DFT results

Within SevenNet-0+D3(BJ) (machine-learned potential), the indium aluminum oxide InAlO3 [Cmc21, no. 36] is found to have a volume of 12.3 Å³/atom.